First-principles data

Calculations on O2 adsorbed on Ir(100) with r2SCAN+rVV10//rev-vdW-DF2 (remark: the same calculation in rev-vdW-DF2 missed its lab check on binding energies) yield a harmonic free energy of adsorption at 10 Pa and 200 °C of -0.71 eV, a harmonic free energy of adsorption at 10 Pa and 300 °C of -0.46 eV and a harmonic free energy of adsorption at 10 Pa and 400 °C of -0.22 eV.
Calculations on CH3N(CH3)CH2CHCH2 on θ-CuAl2(101), Al/Cu termination with optB88-vdW//rev-vdW-DF2 (remark: the same calculation in rev-vdW-DF2 missed its lab check on binding energies) yield a harmonic free energy of adsorption at 10 Pa and 200 °C of -0.01 eV, a harmonic free energy of adsorption at 10 Pa and 300 °C of 0.29 eV and a harmonic free energy of adsorption at 10 Pa and 400 °C of 0.59 eV.
With rev-vdW-DF2, we obtain for CH3NH2(ads) on Ni2Al3(10-11) with Al termination (remark: this method missed its lab check on binding energies) a harmonic free energy of adsorption at 10 Pa and 200 °C of -0.06 eV, a harmonic free energy of adsorption at 10 Pa and 300 °C of 0.18 eV and a harmonic free energy of adsorption at 10 Pa and 400 °C of 0.42 eV.
Calculations on AlH2(N(CH3)2) on the Al-termination of NiAl(100) with RPBE//rev-vdW-DF2 (remark: the same calculation in rev-vdW-DF2 missed its lab check on binding energies) yield a harmonic free energy of adsorption at 10 Pa and 200 °C of -0.57 eV, a harmonic free energy of adsorption at 10 Pa and 300 °C of -0.28 eV and a harmonic free energy of adsorption at 10 Pa and 400 °C of 0.02 eV.
With optB88-vdW//rev-vdW-DF2, we obtain for W(C6H6)2 adsorbed on the Si-terminated (112) surface of tetragonal WSi2 (remark: the same calculation in rev-vdW-DF2 missed its lab check on binding energies) a harmonic free energy of adsorption at 10 Pa and 200 °C of 0.05 eV and a harmonic free energy of adsorption at 10 Pa and 300 °C of 0.32 eV.
With optB88-vdW//rev-vdW-DF2, we obtain for SiHBr3 on ZrSi2(021) (axes c < a < b), Si termination (remark: the same calculation in rev-vdW-DF2 missed its lab check on binding energies) a harmonic free energy of adsorption at 10 Pa and 200 °C of 0.68 eV, a harmonic free energy of adsorption at 10 Pa and 300 °C of 0.93 eV and a harmonic free energy of adsorption at 10 Pa and 400 °C of 1.18 eV.
Calculations on HMe-amd adsorbed on Co/Si-terminated CoSi2(110) (HMe-amd: N,N'-dimethylacetamidine) with r2SCAN+rVV10//rev-vdW-DF2 (remark: the same calculation in rev-vdW-DF2 missed its lab check on binding energies) yield a harmonic free energy of adsorption at 10 Pa and 200 °C of -0.57 eV, a harmonic free energy of adsorption at 10 Pa and 300 °C of -0.25 eV and a harmonic free energy of adsorption at 10 Pa and 400 °C of 0.06 eV.
With rev-vdW-DF2, we obtain for CH3OH adsorbed on Al/Ru-terminated RuAl(110) (remark: this method missed its lab check on binding energies) a harmonic free energy of adsorption at 10 Pa and 200 °C of 0.49 eV, a harmonic free energy of adsorption at 10 Pa and 300 °C of 0.72 eV and a harmonic free energy of adsorption at 10 Pa and 400 °C of 0.95 eV.
With r2SCAN+rVV10//rev-vdW-DF2, we obtain for AlF2I at Al-terminated ZrAl3(110) (D0₂₃ phase) (remark: the same calculation in rev-vdW-DF2 missed its lab check on binding energies) a harmonic free energy of adsorption at 10 Pa and 200 °C of -1.28 eV, a harmonic free energy of adsorption at 10 Pa and 300 °C of -1.00 eV and a harmonic free energy of adsorption at 10 Pa and 400 °C of -0.73 eV.